First-principles data

According to DFT-LDA, a film, in (110) orientation, of ScAlN2 (thickness ≈ 8 Å, indexed as {100} in the underlying cubic cell) has an ionization potential of 3.83 eV.

At the DFT (PBEsol) level, V_S^× (next to 3 Sn) in TiSn3S4Te4 (R3m) (calculated in a cell of 24 atoms) shows an average nearest-neighbor outward relaxation at the defect site of -0.065 Å and a largest displacement of a host atom of 0.572 Å.